Calculations on a Si vacancy close to the SiO2/4H-SiC interface, SiO2 covering both polar faces of the 4H-SiC (4H-SiC(000-1)/SiO2, C face, interface 2, 6.4 Å inside the SiC, site coordination 4 C) with HSE06 (remark: one site in one model; this method missed its lab check) yield a (-1/-2) charge transition level above the VBM of 4H-SiC of 2.40 eV, a -1/-2 charge-transition level with respect to the 4H-SiC CBM, positive below it of 0.74 eV, a trap energy ET − EV for the -1/-2 transition, with respect to the a-SiO2 valence band of 4.85 eV, an E_CBM(a-SiO2) − ε(-1/-2) of 2.62 eV, a (-2/-3) charge transition level above the VBM of 4H-SiC of 2.70 eV and a -2/-3 charge-transition level with respect to the 4H-SiC CBM, positive below it of 0.43 eV.